{"formula": "VTa3Se16I2", "sg": "F222", "xc": "PET-OMat-S (machine-learned potential)", "lowest q = 0 optical phonon frequency ν_opt (minus sign if imaginary) [1/cm]": 33.11}
{"formula": "SnPdSc", "sg": "F-43m", "xc": "MACE-MPA-0 (machine-learned potential)", "lowest q = 0 optical phonon frequency ν_opt (minus sign if imaginary) [1/cm]": 136.6}
{"formula": "TiSnMg2O6", "sg": "P4mm", "xc": "SevenNet-l3i5 (machine-learned potential)", "lowest q = 0 optical phonon frequency ν_opt (minus sign if imaginary) [1/cm]": -104.6}
{"formula": "Zn4HgS3Se2", "sg": "R3m", "xc": "MACE-MPA-0 (machine-learned potential)", "lowest q = 0 optical phonon frequency ν_opt (minus sign if imaginary) [1/cm]": 26.00}
{"formula": "ordered CdS0.5Se0.5", "sg": "P3m1", "xc": "Stillinger-Weber (force field)", "lowest q = 0 optical phonon frequency ν_opt (minus sign if imaginary) [1/cm]": 84.74}
{"formula": "ZnCd2SeTe2", "sg": "P3m1", "xc": "Stillinger-Weber (force field)", "lowest q = 0 optical phonon frequency ν_opt (minus sign if imaginary) [1/cm]": 25.71}
{"formula": "ReMoS4", "case": "ultrathin sheet, -0.5% uniaxial strain along the shortest lattice vector", "xc": "GGA-PBEsol", "lowest q = 0 optical phonon frequency ν_opt (minus sign if imaginary) [1/cm]": 118.2}
{"formula": "ordered ZnS0.5Te0.5", "sg": "P3m1", "xc": "GGA-PBEsol", "lowest q = 0 optical phonon frequency ν_opt (minus sign if imaginary) [1/cm]": 47.48}
{"formula": "CuPt-ordered Ga0.5Al0.5As", "case": "+1.5% uniaxial deformation along [0001], cell otherwise fixed", "xc": "GGA-PBEsol", "lowest q = 0 optical phonon frequency ν_opt (minus sign if imaginary) [1/cm]": 65.01}
{"formula": "yttrium monobromide (YBr)", "sg": "P-3m1", "case": "cell parameters taken from YI", "xc": "r2SCAN+D3(BJ)", "lowest q = 0 optical phonon frequency ν_opt (minus sign if imaginary) [1/cm]": 26.39}
{"formula": "SnSeTe", "sg": "P6_3mc", "xc": "rev-vdW-DF2", "lowest q = 0 optical phonon frequency ν_opt (minus sign if imaginary) [1/cm]": -49.20}
{"formula": "B2NP", "sg": "R3m", "case": "(11-20) in-plane biaxial strain of -0.8%", "xc": "GGA-PBEsol", "lowest q = 0 optical phonon frequency ν_opt (minus sign if imaginary) [1/cm]": 285.9}
{"formula": "CuGaOSe", "sg": "P3m1", "xc": "MACE-MPA-0 (machine-learned potential)", "lowest q = 0 optical phonon frequency ν_opt (minus sign if imaginary) [1/cm]": -39.77}
{"formula": "HgNi2Si", "sg": "P4/mmm", "xc": "GGA-PBE", "lowest q = 0 optical phonon frequency ν_opt (minus sign if imaginary) [1/cm]": 57.26}
{"formula": "Hg4S2SeTe", "sg": "P3m1", "xc": "r²SCAN", "lowest q = 0 optical phonon frequency ν_opt (minus sign if imaginary) [1/cm]": 14.01}
{"formula": "SnTi2Pb3O9", "sg": "P4/mmm", "xc": "MACE-MPA-0 (machine-learned potential)", "lowest q = 0 optical phonon frequency ν_opt (minus sign if imaginary) [1/cm]": -180.5}
{"formula": "Mg6SSe5", "sg": "R3", "xc": "GGA-PBEsol", "lowest q = 0 optical phonon frequency ν_opt (minus sign if imaginary) [1/cm]": 56.94, "direction-averaged optical dielectric constant": 4.670, "n∞ (orientational average)": 2.161, "optical birefringence (extraordinary minus ordinary)": 0.032}
{"formula": "hexagonal yttrium disilicide", "case": "(0001) in-plane biaxial strain of +3%", "xc": "PET-OMAD-S (machine-learned potential)", "lowest q = 0 optical phonon frequency ν_opt (minus sign if imaginary) [1/cm]": 164.7}
{"formula": "InAuAl2P4", "sg": "Pmm2", "xc": "GGA-PBEsol", "lowest q = 0 optical phonon frequency ν_opt (minus sign if imaginary) [1/cm]": 52.82}
{"formula": "ordered Sn0.5Ge2.5N4", "sg": "R-3m", "xc": "PET-OMat-S+D3(BJ) (machine-learned potential)", "lowest q = 0 optical phonon frequency ν_opt (minus sign if imaginary) [1/cm]": 123.3}
{"formula": "AlIn2As2Sb", "sg": "P3m1", "case": "at 2 gigapascals", "xc": "PET-MAD-S 1.6 (machine-learned potential)", "lowest q = 0 optical phonon frequency ν_opt (minus sign if imaginary) [1/cm]": 33.31}
{"formula": "PbSi5C6", "sg": "P3m1", "xc": "PET-OMAD-S+D3(BJ) (machine-learned potential)", "lowest q = 0 optical phonon frequency ν_opt (minus sign if imaginary) [1/cm]": 63.14}
{"formula": "HfTiCN", "sg": "P4/mmm", "case": "(001) in-plane biaxial strain of +2%", "xc": "GGA-PBEsol", "lowest q = 0 optical phonon frequency ν_opt (minus sign if imaginary) [1/cm]": 218.2}
{"formula": "Cu2PtCo", "sg": "Pmmm", "xc": "EAM (force field)", "lowest q = 0 optical phonon frequency ν_opt (minus sign if imaginary) [1/cm]": 81.02}
{"formula": "AlGaPAs", "sg": "Pmm2", "xc": "GGA-PBEsol", "lowest q = 0 optical phonon frequency ν_opt (minus sign if imaginary) [1/cm]": 60.81, "direction-averaged optical dielectric constant": 10.49, "n∞ (orientational average)": 3.239}
{"formula": "ordered CdSe0.5Te0.5", "sg": "P3m1", "xc": "PET-OMat-S (machine-learned potential)", "lowest q = 0 optical phonon frequency ν_opt (minus sign if imaginary) [1/cm]": 31.94}
{"formula": "Ni3Hf4P8", "sg": "P-4m2", "xc": "SevenNet-l3i5 (machine-learned potential)", "lowest q = 0 optical phonon frequency ν_opt (minus sign if imaginary) [1/cm]": -96.57}
{"formula": "W2MoSi6", "sg": "C222", "case": "-1% uniaxial strain along [001]", "xc": "GGA-PBEsol", "lowest q = 0 optical phonon frequency ν_opt (minus sign if imaginary) [1/cm]": 157.3}
{"formula": "NbTaLi2S6", "sg": "R3", "xc": "MACE-MPA-0 (machine-learned potential)", "lowest q = 0 optical phonon frequency ν_opt (minus sign if imaginary) [1/cm]": 44.97}
{"formula": "ordered Sn0.1Ge0.9", "sg": "Imm2", "xc": "PBE+D3", "lowest q = 0 optical phonon frequency ν_opt (minus sign if imaginary) [1/cm]": 53.12}
{"formula": "Mg3BiH3", "sg": "Pm-3m", "xc": "GGA-PBEsol", "lowest q = 0 optical phonon frequency ν_opt (minus sign if imaginary) [1/cm]": -437.8, "direction-averaged optical dielectric constant": 7.630, "n∞ (orientational average)": 2.762, "optical birefringence (extraordinary minus ordinary)": 0.000}
{"formula": "beta-tritin tetranitride", "case": "(0001) in-plane biaxial strain of +2%", "xc": "GGA-PBEsol", "lowest q = 0 optical phonon frequency ν_opt (minus sign if imaginary) [1/cm]": 56.03}